Computed values

amorphous InGaZnO4 (cooled at 3 K/ps), Zn atom (bonded to 4 O at 1.97 to 2.09 Å), defect-free, quenched sample 8 / HSE06 on r2SCAN geometries (remark: such values missed their lab check; a learned potential made the glass) / quadrupole coupling C_Q of ⁶⁷Zn: 34.5 MHz